Calculated properties

At the DFT-HSE06 level, Co₂Cu₂Al (space group I4/mmm) (remark: doubtful: the run may have ended in a false, metastable or unconverged electronic or spin state) shows a D(E) averaged from about 0.2 eV below to about 0.2 eV above EF of 0.386 states/eV per atom, a near-EF spin polarization of -39.91 % and a largest local magnetic moment (spin contribution) of 1.648 μB.
At the DFT-PBEsol level, Sc₂MnRh₃ (space group Cmmm) shows a D(E) averaged from about 0.2 eV below to about 0.2 eV above EF of 0.345 states/eV per atom, a near-EF spin polarization of 31.18 % and a largest local magnetic moment (spin contribution) of 3.768 μB.